Simulation summary

Q: What does ωB97M-V//ωB97X-D3(BJ) give for the gas-phase dissociation GaH⁺ → Ga + H⁺ (remark: not checked against measurements)?
A: The D(0 K) is 7.80 eV.

Task: estimate the ωB97M-V//ωB97X-D3(BJ) result for the gas-phase dissociation GaMe(nBu)⁻ → GaMe + nBu⁻ (remark: not checked against measurements).
Answer: D(0 K) 2.28 eV

Task: estimate the ωB97M-V//ωB97X-D3(BJ) result for the H⁻ + HCN dissociation channel of isolated H2CN⁻ (parent molecule: methaniminyl radical) (remark: not checked against measurements).
Answer: D(0 K) 0.87 eV

Q: What does ωB97M-V//ωB97X-D3(BJ) give for the gas-phase dissociation AlH2(tBu)⁺ → AlH(tBu) + H⁺ (remark: not checked against measurements)?
A: The D(0 K) is 9.02 eV.

Task: estimate the ωB97M-V//ωB97X-D3(BJ) result for the reaction W(CO)(NO)⁺(g) → W(CO)(g) + NO⁺(g) (remark: not checked against measurements; a ground state's spin is unsure; spin-contaminated).
Answer: D(0 K) 5.29 eV

Q: What does ωB97M-V//ωB97X-D3(BJ) give for the gas-phase dissociation TaOBr2⁻ → TaBr2⁻ + O (remark: not checked against measurements; a ground state's spin is unsure)?
A: The D(0 K) is 8.17 eV.

Q: What does ωB97M-V//ωB97X-D3(BJ) give for the gas-phase dissociation Sn(vinyl)2⁻ → Sn(vinyl) + C2H3⁻ (remark: not checked against measurements)?
A: The D(0 K) is 3.11 eV.

Q: What does ωB97M-V//ωB97X-D3(BJ) give for the gas-phase reaction RuI2(CO)3⁻ → RuI2(CO)2⁻ + CO (remark: not checked against measurements)?
A: The D(0 K) is 0.89 eV.

Q: What does ωB97M-V//ωB97X-D3(BJ) give for the gas-phase dissociation SiMe2(NEt2)⁻ → SiMe(NEt2) + CH3⁻ (remark: not checked against measurements)?
A: The D(0 K) is 2.84 eV.

Task: estimate the ωB97M-V//ωB97X-D3(BJ) result for the GeHBr + H⁺ dissociation channel of isolated GeH2Br⁺ (remark: not checked against measurements).
Answer: D(0 K) 7.47 eV

Task: estimate the ωB97M-V//ωB97X-D3(BJ) result for the GaHF + Cl⁺ dissociation channel of isolated GaHFCl⁺ (remark: not checked against measurements).
Answer: D(0 K) 5.87 eV

Task: estimate the ωB97M-V//ωB97X-D3(BJ) result for the gas-phase dissociation GeMe3(dmae)⁺ → GeMe2(dmae)⁺ + CH3 (dmae: 2-dimethylaminoethoxo) (remark: not checked against measurements).
Answer: D(0 K) 0.57 eV

Q: What does ωB97M-V//ωB97X-D3(BJ) give for the gas-phase dissociation BH2(NEt2)⁺ → BH(NEt2) + H⁺ (remark: not checked against measurements)?
A: The D(0 K) is 9.14 eV.

Q: What does ωB97M-V//ωB97X-D3(BJ) give for the gas-phase dissociation Hf(NMe2)⁺ → Hf⁺ + NMe2 (remark: not checked against measurements; spin-contaminated; an atom's spin-orbit lowering may be too small)?
A: The D(0 K) is 4.43 eV.

Task: estimate the ωB97M-V//ωB97X-D3(BJ) result for the gas-phase dissociation GeMe(OH)2⁻ → Ge(OH)2 + CH3⁻ (remark: not checked against measurements).
Answer: D(0 K) 2.76 eV

Q: What does ωB97M-V//ωB97X-D3(BJ) give for the gas-phase dissociation Ti(OiPr)⁻ → Ti + OiPr⁻ (remark: not checked against measurements; a ground state's spin is unsure)?
A: The D(0 K) is 2.95 eV.

Task: estimate the ωB97M-V//ωB97X-D3(BJ) result for the gas-phase dissociation Se(NH2)(NEtMe)⁻ (in loosely held pieces) → Se(NH2)⁻ + NEtMe (remark: not checked against measurements; the ion is at best metastable).
Answer: D(0 K) 0.47 eV

Q: What does ωB97M-V//ωB97X-D3(BJ) give for the gas-phase dissociation [(CuF)2]⁺ → CuF⁺ + CuF (remark: not checked against measurements; unsure, as CCSD(T) disagrees)?
A: The D(0 K) is 3.79 eV.

Q: What does ωB97M-V//ωB97X-D3(BJ) give for the Cl⁻ + AlCl(NCO) dissociation channel of isolated AlCl2(NCO)⁻ (remark: not checked against measurements)?
A: The D(0 K) is 2.78 eV.

Task: estimate the ωB97M-V//ωB97X-D3(BJ) result for the gas-phase dissociation TaCl5(NMe3)⁺ (in loosely held pieces) → TaCl4(NMe3)⁺ + Cl (remark: not checked against measurements).
Answer: D(0 K) 1.61 eV

Q: What does ωB97M-V//ωB97X-D3(BJ) give for the gas-phase reaction SiCl2(OH)2⁻ → SiCl2(OH)⁻ + OH (remark: not checked against measurements)?
A: The D(0 K) is 3.09 eV.

Task: estimate the ωB97M-V//ωB97X-D3(BJ) result for the reaction GeF2(OH)2⁺(g) → GeF2(OH)(g) + OH⁺(g) (remark: not checked against measurements).
Answer: D(0 K) 5.37 eV

Task: estimate the ωB97M-V//ωB97X-D3(BJ) result for the gas-phase dissociation MoO2(NEtMe)⁺ → MoO(NEtMe) + O⁺ (remark: not checked against measurements).
Answer: D(0 K) 12.24 eV

Q: What does ωB97M-V//ωB97X-D3(BJ) give for the gas-phase dissociation CoMe(CO)3⁻ → CoMe(CO)2⁻ + CO (remark: not checked against measurements; the double hybrid and the other functionals disagree; spin-contaminated)?
A: The D(0 K) is 1.16 eV.

Q: What does ωB97M-V//ωB97X-D3(BJ) give for the dissociation of gas-phase MoOCl4⁺ into MoOCl3⁺ and Cl (remark: not checked against measurements)?
A: The D(0 K) is 0.49 eV.

Q: What does ωB97M-V//ωB97X-D3(BJ) give for the gas-phase dissociation Ni(CO)2(OH2)⁻ (in loosely held pieces) → Ni(CO)(OH2)⁻ + CO (remark: not checked against measurements; the double hybrid and the other functionals disagree)?
A: The D(0 K) is 1.36 eV.

Q: What does ωB97M-V//ωB97X-D3(BJ) give for the gas-phase dissociation GeMe2(NMe2)⁻ → GeMe(NMe2)⁻ + CH3 (remark: not checked against measurements)?
A: The D(0 K) is 2.71 eV.

Task: estimate the ωB97M-V//ωB97X-D3(BJ) result for the gas-phase reaction NbF⁻ → Nb⁻ + F (remark: not checked against measurements; a ground state's spin is unsure; an atom's spin-orbit lowering may be too small).
Answer: D(0 K) 6.10 eV

Task: estimate the ωB97M-V//ωB97X-D3(BJ) result for the gas-phase dissociation CBr⁻ → C + Br⁻ (remark: not checked against measurements).
Answer: D(0 K) 1.54 eV

Q: What does ωB97M-V//ωB97X-D3(BJ) give for the gas-phase dissociation HNiPr2⁺ → (CH3)2CHNHCH(CH2)CH3 + H⁺ (parent molecule: diisopropylamine) (remark: not checked against measurements)?
A: The D(0 K) is 10.03 eV.

Task: estimate the ωB97M-V//ωB97X-D3(BJ) result for the gas-phase dissociation AsCl2(NHMe)⁺ → AsCl2 + NHMe⁺ (rearranged) (remark: not checked against measurements; the ion is at best metastable).
Answer: D(0 K) -0.25 eV

Task: estimate the ωB97M-V//ωB97X-D3(BJ) result for the gas-phase dissociation iPr-fmd⁺ (rearranged) → (CH3)2CHNCHN⁺ (rearranged) + iPr (parent molecule: the neutral radical of the N,N'-diisopropylformamidinato ligand) (remark: not checked against measurements).
Answer: D(0 K) 3.93 eV